r²SCAN run on tetragonal GeP finished: density of states within about 0.2 eV of the Fermi energy = 0.193 states/eV per atom, mean Fermi velocity ⟨vF⟩ = 15.49 10⁵ m/s